Calculated properties

SiO<sub>2</sub>/4H-SiC structure with polar interfaces, C atom (bonded to 3 C at 1.49 to 1.51 Å; 0.5 Å from the defect's centre; 5.7 Å into the 4H-SiC from the interface at the Si face (0001) of 4H-SiC) at a Si vacancy (charge +2; 5.8 Å into the 4H-SiC from the interface at the Si face (0001) of 4H-SiC) in a stack by hybrid DFT (HSE06) (remark: one small model of the interface; atoms move off their sites) → ground-state intrinsic atomic orbital charge q<sub>IAO</sub> of C 0.18 e